Computed values

Compound  Space group  Method  Volume [Å^3/atom]
Hf3Zn2In  P4/mmm, No. 123  r2SCAN+SOC  18.9